DFT results

formula, space group, method, real part of the relative permittivity at 633 nm, "optical dielectric constant (imaginary part, 633 nm)"
Sn4BiSb3, Pm-3m, r²SCAN+rVV10, -38, 21
Zr2Rh3Zn, "P-3m1, no. 164", r2SCAN, 4.3, 13
ScNi5P, P4/mmm, r2SCAN, -5.7, 32
Ca5Ir19P12, "P-62m, no. 189", r2SCAN, 9.9, 16
Ca2Pd2Pt, "C2/c, no. 15", r2SCAN, -0.66, 15
CuAg2Au2Zn, Pmc21, r2SCAN, -17, 5.3
UCo4B4, "P42/nmc, no. 137", r2SCAN, 5.3, 28
LaAuGa, "C2/m, no. 12", r2SCAN, -1.4, 18
Pt2AuGe4, R-3m, r2SCAN, -9.5, 20
ScHfAu2Ga2, "P-6m2, no. 187", r2SCAN, 2.1, 26
Cu2MgAsSe4, "I-42m, no. 121", r2SCAN, 10, 5.3
MnPd5P, "P4/mmm, no. 123", r2SCAN, -0.61, 28